Q: What does PBEsol give for CdO (cadmium oxide) in Fm-3m, cubic?
A: The density of states N(E) averaged over approximately EF ± 0.4 eV is 0.295 states/eV per atom.

Task: estimate the HISS+SOC result for SrAlBi2 in P4/mmm.
Answer: density of states N(E) averaged over approximately EF ± 0.4 eV 0.362 states/eV per atom

Q: What does PBEsol give for RuInSn in P4/nbm (2 + 2 superlattice)?
A: The density of states N(E) averaged over approximately EF ± 0.4 eV is 0.579 states/eV per atom.

Task: estimate the r²SCAN result for RhNi3 in I4/mmm, tetragonal.
Answer: density of states N(E) averaged over approximately EF ± 0.4 eV 1.070 states/eV per atom, spin polarisation near the Fermi level -60.77 % and largest on-site spin moment 0.852 μ_B